Relaxed structures from a DFT study of Re on W's site next to a vacancy of Se in WSe2 (P63/mmc); 2H polytype, at the measured lattice

They can include metastable forms, forms that only their symmetry keeps from distorting, and reference structures, such as a clean host or a free molecule. Many lattices were held, and may come from another functional. Learned potentials proposed many of the starting structures, and made any amorphous part.

A supercell with the defect (1 Re, 79 Se and 39 W atoms, charge -1), relaxed in r2SCAN:
119
Lattice="6.564 -11.3692 0 3.282 0 12.96 -11.487 -8.5269 0" pbc="T T T"
Se -3.282 -18.948 1.575
Se -4.923 -16.107 1.573
Se -1.643 -16.107 1.572
Se -6.566 -13.264 1.571
Se -3.284 -13.266 1.571
Se -0.001 -13.265 1.571
Se 3.281 -13.265 1.574
Se -8.206 -10.422 1.57
Se -4.922 -10.424 1.565
Se -1.641 -10.423 1.569
Se 1.642 -10.422 1.572
Se 4.925 -10.42 1.575
Se -6.565 -7.577 1.568
Se -3.281 -7.58 1.569
Se 0.002 -7.579 1.571
Se 3.284 -7.579 1.573
Se -4.924 -4.736 1.572
Se -1.641 -4.737 1.574
Se 1.643 -4.737 1.575
Se -0.001 -1.896 1.579
W -4.921 -18.001 3.246
W -1.639 -18.002 3.243
W -6.563 -15.157 3.243
W -3.282 -15.159 3.243
W -0.001 -15.159 3.241
W -8.203 -12.314 3.244
W -4.925 -12.315 3.24
W -1.642 -12.317 3.24
W 1.64 -12.317 3.242
W 4.923 -12.316 3.245
W -9.843 -9.474 3.244
W -6.563 -9.473 3.233
W -3.284 -9.474 3.237
W -0.001 -9.474 3.24
W 3.283 -9.474 3.243
W -4.923 -6.633 3.239
W -1.641 -6.633 3.24
W 1.642 -6.632 3.243
W -3.283 -3.791 3.243
W 0.001 -3.791 3.245
Se -3.278 -18.951 4.916
Se -4.923 -16.106 4.914
Se -1.64 -16.108 4.912
Se -6.563 -13.261 4.914
Se -3.285 -13.261 4.911
Se -0.002 -13.264 4.91
Se 3.281 -13.265 4.912
Se -8.196 -10.418 4.913
Se -4.927 -10.417 4.908
Se -1.644 -10.421 4.908
Se 1.639 -10.421 4.91
Se 4.924 -10.422 4.914
Se -6.561 -7.585 4.91
Se -3.283 -7.581 4.907
Se 0 -7.579 4.91
Se 3.283 -7.578 4.913
Se -4.925 -4.74 4.911
Se -1.641 -4.739 4.912
Se 1.644 -4.736 4.914
Se 0.003 -1.895 4.915
Se -3.284 -15.163 8.017
Se -0.001 -15.182 8.022
Se 3.284 -15.18 8.034
Se -1.659 -12.309 8.021
Se 1.647 -12.318 8.021
Se 4.954 -12.322 8.04
Se -0.015 -9.465 8.032
Se 3.292 -9.469 8.034
Se 6.594 -9.488 8.045
Se -3.359 -9.433 8.031
Se -4.924 -6.723 8.033
Se -1.641 -6.633 8.048
Se 1.657 -6.607 8.047
Se 4.929 -6.602 8.047
Se -1.551 -18.116 8.086
Se -4.975 -12.185 8.086
Se 0.021 -3.783 8.057
Se 3.32 -3.674 8.104
Se 1.764 -0.979 8.102
W -1.637 -16.12 9.692
W 1.635 -16.135 9.694
W -3.289 -13.257 9.691
W -0.001 -13.267 9.681
W 3.287 -13.271 9.693
W 8.22 -10.455 9.727
W -1.665 -10.416 9.692
W 1.639 -10.422 9.691
W 4.933 -10.422 9.702
W -5.005 -10.235 9.747
W -6.442 -7.747 9.748
W -3.274 -7.577 9.732
W 0.006 -7.573 9.706
W 3.293 -7.574 9.706
W 6.575 -7.577 9.697
W -1.635 -4.739 9.712
W 1.66 -4.723 9.732
W 4.905 -4.711 9.729
W 0.023 -1.891 9.728
Re 3.264 -1.909 9.872
Se -0.005 -15.166 11.348
Se -1.647 -12.32 11.347
Se -1.59 -18.029 11.352
Se -3.272 -15.156 11.36
Se 3.27 -15.165 11.363
Se -4.918 -12.26 11.351
Se 1.636 -12.323 11.353
Se 4.916 -12.317 11.37
Se 8.18 -12.307 11.433
Se -3.291 -9.487 11.393
Se -0.008 -9.483 11.359
Se 3.283 -9.478 11.365
Se 6.576 -9.471 11.372
Se -4.937 -6.638 11.394
Se -1.624 -6.627 11.389
Se 1.65 -6.638 11.379
Se 4.94 -6.628 11.374
Se -0.002 -3.789 11.389
Se 3.282 -3.821 11.437
Se -6.619 -9.508 11.502
